DFT results

Q: What does transition-state theory on r2SCAN+rVV10 give for a single Sn adatom on uncoated InAs(110) (remark: this method missed its lab check on barriers; the adatom is metastable, as it's lower once it enters or rearranges the surface)?
A: The hopping rate per path in the easiest direction at 25 °C is 94000 s⁻¹, the hopping rate per path in the easiest direction at 100 °C is 2.7e+06 s⁻¹, the hopping rate per path in the easiest direction at 250 °C is 1.3e+08 s⁻¹ and the hopping rate per path in the easiest direction at 400 °C is 1.1e+09 s⁻¹.

Q: What does DFT-PBEsol give for interstitial Ga diffusion in wurtzite BeO (path: the lowest for long-range travel within one plane, charge +1) (remark: a rival form or path lies close; not checked against measurements)?
A: The pressure derivative of the migration barrier, dE_m/dP is 2.7 Å3, the dE_m/dε for in-plane biaxial strain, (001) plane (ε > 0 in tension) is 25 meV/%, the minimum strain derivative of the migration barrier over orientations, uniaxial stress along [100] (tensile strain positive) is -25 meV/% and the (∂E_m/∂ε)_max over orientations, uniaxial stress along [100], tension positive is 36 meV/%.